DFT results

| compound | case | theory | remark | result |
|---|---|---|---|---|
| NH2/H-terminated GaN(10-10) (one NH2 on each surface Ga, one H on each surface N) | band of the Si-N stretch of NH bonded to Ga and Si (mixed with the skeletal bend at Si bonded to three C and N; one mode per cell) at the reacting site after the step N-H* + SiMe3(NMe2) → N-SiMe3* + HNMe2, 1.0 nm² supercell | DFT-PBEsol | another conformer than in r2SCAN+rVV10; the product may have lower forms | vibrational frequency in the harmonic approximation 880 cm^-1 |
| OH-terminated α-cristobalite SiO2(101) with 4.9 single Si-OH groups per nm² | band of the bend of OH bonded to Si (mixed with the motion of the slab's own bonds; Si-O stretch of OH bonded to Si; the lower in wavenumber of 2 such; 2 modes per cell) at the reacting site after the step O-H* + HfCl4 → O-HfCl3* + HCl, 1.6 nm² supercell | r2SCAN+rVV10 | such values missed their lab check in r2SCAN+rVV10; the product may have lower forms; less sure, as it couples to atoms that were held | intensity-weighted harmonic frequency ΣI_iω_i/ΣI_i 863 cm^-1 |
| hydroxylated m-HfO2(-111) with 2.3 terminal and 2.3 bridging OH groups per nm² | band of the Mo-O stretch of O bonded to three Hf and Mo (mixed with the Mo-O stretch of OH bonded to Hf and Mo; Hf-O stretch of O bonded to three Hf and Mo; one mode per cell) at the reacting site after the step O-MoF5* + H2O → O-MoF4(OH)* + HF (earlier: MoF6 binds at O-H and loses F as HF), 1.3 nm² supercell | rev-vdW-DF2 | such values missed their lab check in r2SCAN+rVV10; other bonds also changed, which the equation doesn't show; the product may have lower forms | vibrational frequency in the harmonic approximation 591 cm^-1 |
| 3C-silicon carbide | P_Si-C_Si pair, 3C polytype, charge +1, Cs symmetry, local vibrational mode: the highest of 6, mostly of atoms other than the defect's C and P, in a phonon gap | HSE06 at r2SCAN's lattice | its lab check passed, but had no case like this | vibrational frequency in the harmonic approximation 724 cm^-1 |